Calculated properties

gaseous Al(MeCp)Me2, name: dimethyl(methylcyclopentadienyl)aluminium | binary-encounter-Bethe (BEB) theory on G0W0 levels//ωB97X-D3(BJ) (remark: this method missed its lab check) | peak total electron-impact ionization cross section: 24.9 Å²
zirconium(IV) silicate (ZrSiO4) in No. 141, Y–P defect pair (Y_Zr–P_Si), net charge 0 e | r2SCAN meta-GGA (remark: such values missed their lab check, which had only other elements) | initial-state Zr 3d binding-energy shift from the perfect crystal (one atom 4.5 Å from the defect's centre): 0.18 eV
gas-phase reaction Zr(NH2)Cl3 + NH3 → Zr(NH2)2Cl2 + HCl | CCSD(T)//ωB97X-D3(BJ) (remark: the same calculation in ωB97M-V missed its lab check on activation energies; the saddle lies below the separated products; a lower saddle may exist; its basis overbinds saddles with such heavy atoms, so the barrier is probably too low) | activation enthalpy at 298 K (from separated reactants, singlet path): 76.9 kJ/mol
O vacancy in amorphous In–Ge–O with a cation ratio In:Ge of 5:1, average over sites | HSE06 (relaxed in HSE06) (remark: a learned potential made the glass; not checked against measurements; the RPA puts such levels lower in energy; some of its traps are shallow in r2SCAN, and may ionise in a larger cell; leaves out sites that trap nothing; at some sites another trap is over 1 eV lower) | transition level below conduction band (+2/0): -0.37 eV | transition level below conduction band (+2/0, after any downhill hop at each charge): -0.50 eV | transition level below conduction band (+2/0, with both charges kept at one site): -0.23 eV
Al2O3/Al0.25Ga0.75N(0001) stack, Al atom (bonded to 4 O at 1.77 to 1.88 Å; 2.0 Å from the defect's centre; 2.8 Å into the amorphous Al2O3 from the interface at the Ga face (0001) of Al0.25Ga0.75N) at an O vacancy (charge +1; spin moment 1 μB; 3.0 Å into the amorphous Al2O3 from the interface at the Ga face (0001) of Al0.25Ga0.75N) in a stack | HSE06 hybrid DFT (remark: one small model of the interface; the glass has partly ordered) | intrinsic-atomic-orbital (IAO) charge of Al (ground state): 1.15 e
single W adatom on the Ru(0001) surface alloy with 25 at.% Mo in the outermost layer | transition-state theory on PBEsol with r²SCAN+rVV10's prefactor (remark: not checked against measurements; the added element's arrangement is assumed) | rate per path of hopping in the easiest direction (25 °C): 4.1e-07 s⁻¹ | rate per path of hopping in the easiest direction (100 °C): 0.0025 s⁻¹ | rate per path of hopping in the easiest direction (250 °C): 52 s⁻¹ | rate per path of hopping in the easiest direction (400 °C): 13000 s⁻¹
boron nitride (BN) in No. 216, H–C defect pair (H_i–C_B), charge +1, spin 1/2, about C3v symmetry, nucleus: B with 4 N at 1.53 to 1.57 Å, 2.3 Å from the atom with the most spin, mean of 3 alike | HSE06 hybrid DFT (remark: in a test radical the isotropic part was over 25% off the all-electron value) | isotropic ¹¹B hyperfine coupling a: 18.7 MHz | axial ¹¹B hyperfine coupling b (A∥ = a + 2b): 2.23 MHz
W(110) with no preadsorbed species, band of the skeletal bend at C bonded to two C, N and two W (mixed with the symmetric W-C stretch of C bonded to two C, N and two W; the 3rd highest in wavenumber of 3 such; one mode per cell) at the reacting site after the step aniline → NHPh* + H* (aniline dissociates at a bond to H), lateral cell size 1.1 nm² | rev-vdW-DF2 (remark: such values missed their lab check in r2SCAN+rVV10; the product may have lower forms) | harmonic wavenumber: 337 cm-1
amorphous In-Ga oxide (In:Ga = 1:5), O atom (bonded to 1 In and 2 Ga at 1.79 to 2.16 Å), defect-free, quenched sample 4 | r2SCAN meta-GGA (remark: such values missed their lab check; a learned potential made the glass) | quadrupole coupling C_Q of ¹⁷O: 5.11 MHz | field-gradient asymmetry η: 0.71
aqueous-phase [La(HO2)2(OH)(H2O)3], roughly dodecahedral, singlet, ligand bound by 2 O and 2 OH, protonated at coordinated O ×2; ligand, in any protonation state: peroxide | ωB97M-V/SMD//B3LYP-D4 with no outer waters | HOMO energy: -9.288 eV | LUMO energy (may be a diffuse state): 0.502 eV | continuum solvation energy: -260.0 kJ/mol | dipole moment: 13.42 D
loss of one H atom from adsorbed CH3CCH2 to the surface, forming CH3CCH* and H*, on Al-terminated Ni2Al3(10-11) | rev-vdW-DF2 | C-H distance in the transition state (breaking bond): 1.75 Å | magnitude of the transition state's imaginary frequency (rigid slab): 706 cm-1 | net Bader charge on the adsorbate in the transition state: -2.37 e | zero-point correction to the forward barrier: -0.11 eV
α-cristobalite SiO2 (101) with a trimethylsiloxy grafting density of 2.4 nm⁻² and a surface OH density of 2.4 nm⁻², F atom (in a molecule with no bond to the surface; bonded to Cl; accepting an H bond from O; one of 2 alike) of intact adsorbed ClF3, adsorbed at a surface density of 0.61 × 10¹⁴ per cm² | r²SCAN+rVV10 (remark: one of several forms of this termination; at best metastable, as a reacted form is lower) | bond length F-Cl: 1.78 Å | hydrogen-bond length from H to its acceptor (accepted from O): 1.78 Å | height above the adsorbate-free surface's top heavy atom: -1.9 Å
amorphous oxide with a metal composition of In:Ga:Zn = 10:1:1, O atom (bonded to 3 In and 1 Ga; 3.79 Å from the defect) at an O vacancy with one H 3.1 Å away (charge -1; as H on metal; the missing O was bonded to 4 In; the metals nearest to the vacant site are In at 1.7 Å, In at 1.9 Å, In at 2.2 Å, In at 3.1 Å and In at 3.7 Å) | HSE06 on r²SCAN geometries (remark: such values missed their lab check; a learned potential made the glass; it may ionize in a larger cell; metals trap two of the electrons, and in HSE06 such forms are almost never as stable as charge +1) | quadrupole coupling C_Q of ¹⁷O: -2.08 MHz
amorphous gallium zinc oxide with an atomic Ga:Zn ratio of 1:2, 12 O atoms (those within 4 Å of the defect) at interstitial H (charge -1; as H on metal; nearest metals Zn at 1.6 Å, Zn at 1.7 Å, Zn at 2.0 Å, Zn at 2.7 Å and Zn at 3.4 Å) | r2SCAN meta-GGA (remark: not checked against measurements; a learned potential made the glass; usually not the lowest form at this charge; without the cell's charged background, about 0.2 eV higher per unit of positive charge) | mean initial-state O 1s binding-energy shift (relative to the same atoms without the defect): -0.24 eV
amorphous oxide with a metal composition of In:Ga:Zn = 2:1:2, In atom (bonded to 4 O and 1 H; to 4 O without the defect; 2.07 Å from the defect) at interstitial H (charge -1; as H on metal; nearest metals Zn at 1.6 Å, In at 2.1 Å, In at 2.6 Å, In at 3.0 Å and In at 3.4 Å) | r2SCAN meta-GGA (remark: such values missed their lab check, which had only other elements; a learned potential made the glass; usually not the lowest form at this charge; the sign means little, as η is near 1) | quadrupole coupling C_Q of ¹¹⁵In: 178 MHz | field-gradient asymmetry η: 0.91
(NH2 + H)/Si(100)-(2×1) (one pair per dimer, all NH2 on one side of the row), S atom (in F4S, which has no bond to the surface; bonded to 4 F) of reacted SF6 (split into F4S (with no bond to the surface) and 2 × F (on Si)), adsorbed at a surface density of 0.85 × 10¹⁴ per cm² | HSE06 ΔSCF on r²SCAN+rVV10 geometries (remark: not checked against measurements; other products may be lower; less sure, as electrons probably drifted into a level that the hole pulls down; a charge-transfer final state, so the main line may lie higher) | core-level S 2p3/2 binding-energy shift (relative to S bonded to 6 F in gaseous SF6): -5.84 eV
O-deficient site (V_O) with added S close to the a-HfO2/a-In2O3 interface, a-HfO2 side of interface 1, d = 2.0 Å | r2SCAN meta-GGA (remark: one site in one model; a metastable level in HSE06; includes a wider rearrangement of the stack; the same calculation in HSE06 missed its lab check) | transition level above valence band of amorphous In2O3 (+6/+4): 1.12 eV
ordered Hf0.5Zr0.5O2 in No. 7, H–Al defect pair (H_i–Al_Zr), polar orthorhombic phase, Hf and Zr in alternate (001) planes, charge -1, spin 1/2, about C1 symmetry, nucleus: Zr with 7 O at 2.09 to 2.48 Å, with the most spin | DD-PBE0 on HSE06 geometries (remark: this charge is never the stable one) | net spin on the atom (in its Voronoi cell): 0.455 electrons
free-standing (101) slab of tetragonal (P42/nmc) HfO2 with 5 cation layers, Miller indices referred to a 3.6 × 3.6 × 5.2 Å cell, 3 NH3 adsorbed per 45 Å² surface cell on each side | PBEsol on r²SCAN+rVV10 geometries (remark: not checked against measurements; the bare film is only metastable; it may have no barrier to the lower form; only metastable) | energy change from the bare film (per NH3 taken up, negative if favorable): -0.979 eV
amorphous In-Ga-Zn oxide (In:Ga:Zn = 2:1:3), O atom (bonded to 2 In and 2 Zn; 3.63 Å from the defect) at an O vacancy holding two H (charge +2; as one H on metal and a hydroxyl; the missing O was bonded to 2 In and 2 Zn; nearest metals In at 2.1 Å, In at 2.2 Å, Zn at 2.6 Å, Zn at 3.1 Å and Zn at 3.2 Å) | HSE06 on r²SCAN geometries (remark: such values missed their lab check; a learned potential made the glass; the sign means little, as η is near 1) | quadrupole coupling C_Q of ¹⁷O: -3.23 MHz
reaction 5 Mo(N(CH3)2)4(g) + 3/2 Si2H6(g) → Mo5Si3(s) + 29/2 HN(CH3)2(g) + 11/2 CH3NCH2(g) | RPBE//rev-vdW-DF2 (remark: this method missed its lab check, putting depositions too far uphill) | electronic reaction energy: -7.89 eV | reaction free energy with each gas at 1 bar (200 °C): -17.34 eV | reaction free energy with each gas at 1 bar (300 °C): -19.35 eV | reaction free energy with each gas at 1 bar (400 °C): -21.34 eV
HfSiO4 in I41/amd, La on Hf's site next to Si on Hf's site, charge -2, spin 1/2, about C1 symmetry, nucleus: La with 8 O at 2.29 to 2.46 Å, part of the defect, 3.29 Å from the atom with the most spin | HSE06 hybrid DFT (remark: the isotropic part lacks core polarization) | isotropic ¹³⁹La hyperfine coupling a: 5.82 MHz | axial ¹³⁹La hyperfine coupling b (A∥ = a + 2b): 0.77 MHz
O-deficient site (V_O) with added S close to the a-ZrO2/a-Al2O3 interface, a-Al2O3 side of interface 1, d = 0.1 Å | r2SCAN meta-GGA (remark: one site in one model; includes a wider rearrangement of the stack; a lower structure may be missing; not checked against measurements) | binding energy (positive if bound) relative to a free S atom (charge +2 before and after): 1.51 eV | binding energy (positive if bound) relative to a free S atom (Fermi level at mid-gap of amorphous ZrO2): 2.66 eV
one additional F atom incorporated in an amorphous W4N matrix, mean across supercells, quantum tunneling not included | r²SCAN + harmonic transition-state theory (remark: not checked against measurements; a most stable site has a host atom moved to another place, and a lower one may have been missed; an unconverged hop may be higher; the glass itself settled at a site, which makes this unsure; a cell of the glass isn't fully settled; the settled glass's own saddles weren't calculated, which makes the barrier unsure; for H in metallic glasses such barriers are mostly above the measured ones; a learned potential made the glass; may be off by several orders of magnitude) | log10 of the diffusivity in m²/s (25 °C): -48.7 | log10 of the diffusivity in m²/s (100 °C): -40.3 | log10 of the diffusivity in m²/s (400 °C): -25.3
SiHCl3* → SiCl3* + H* on the Si-terminated TaSi2(10-12) surface with 3.9 N(CH3)2/nm² preadsorbed, simulation cell of 1.53 nm² in the surface plane | rev-vdW-DF2 (remark: the barrier may be too low, as DFT didn't follow the whole path) | Si-H distance in the transition state (breaking bond): 2.10 Å | magnitude of the transition state's imaginary frequency (rigid slab): 850 cm-1 | net Bader charge on the adsorbate in the transition state: -0.60 e | zero-point correction to the forward barrier: -0.14 eV
cobalt metal (Co) in No. 194, (0001)[1-100] shear loading, all other σij = 0 | DFT (PBEsol) | volume change (at 14% shear strain): 1.0 %
thermal-mode ALD Rh on Rh(111) (precursor: RhH(PF3)4, co-reactant: N2O), doses: 10 Pa for 2 s then 100 Pa for 10 s, with 5 s purges | a mean-field microkinetic model on r²SCAN+rVV10//rev-vdW-DF2 (worse than guessing on published processes) (remark: this model missed its lab check; the slab's lower magnetic state isn't used; no growth of Rh, with solid Rh2O3 favoured; that may be false, as this functional puts deposition too far uphill; the precursor alone deposits more if its residues can form a compound; not yet steady) | net Rh growth per cycle (400 °C): 0.10 atoms/nm²
Sb_6 on clean Ge(100)-p(2×2) with buckled dimers, lowest total energy among the structures sampled, no cluster-surface reaction | r²SCAN+rVV10 (remark: this method missed its lab check; may include a change of the surface itself; the intact adatom is only metastable) | binding energy per atom against isolated adatoms (positive if bound): 0.59 eV | energy to detach one atom as an isolated adatom: 1.27 eV
wurtzite-type GaN with beryllium substituted on 16.7% and zirconium on 16.7% of the cation sites, zero pressure, single Ga32Be8Zr8N48 SQS realization, uniform (no nucleation or domain walls) switching through the layered hexagonal structure | r²SCAN+rVV10 (remark: not checked against measurements) | switching barrier: 291.8 meV per formula unit | energy of the reversed state relative to the start, with the dopants left in place: -0.8 meV per formula unit | spontaneous polarization (half the charge switched along c): 123.4 μC/cm²
amorphous Ta2O5 network, reaction Ta-O + H2S → Ta-SH + H-O of one molecule with one Ta-O bond, site selected for a low-lying product state, Ta–O distance 1.94 Å, first shell of 6 O for the attacked Ta and 2 Ta for the leaving O, Ta–O–Ta = 133° | PBE0-D3(BJ) on r²SCAN+rVV10 geometries (remark: a learned potential made the glass; the attacked bond doesn't fully break) | theoretical gap of the cell at Γ (in the product): 4.30 eV
OH-terminated anatase TiO2(001) (4.7 terminal OH nm⁻²), F atom (bonded to 2 Ti of the surface) of reacted NF3 (split into NO (with O from the slab, with no bond to the surface) and 3 × F (on Ti)), adsorbed at a surface density of 0.78 × 10¹⁴ per cm² | HSE06 ΔSCF on r²SCAN+rVV10 geometries (remark: not checked against measurements; the real surface's full reconstruction is left out; other products may be lower) | core-level F 1s binding-energy shift (relative to F bonded to N in gaseous NF3): -4.24 eV
gaseous MnI(CO)3, name: tricarbonyliodomanganese | CCSD(T)//ωB97X-D3(BJ) (remark: not checked against measurements; spin-contaminated; probably a little low, as the bonds to iodine come out too short) | anion vertical detachment energy: 2.43 eV